First-principles data

r²SCAN run on ScPtGe (Pnma), neutral Sc self-interstitial, supercell size: 24 atoms (remark: doubtful: the cell, or its vacuum, may be too small for this result) finished: D(E) averaged from about 0.4 eV below to about 0.4 eV above EF = 0.359 states/eV per atom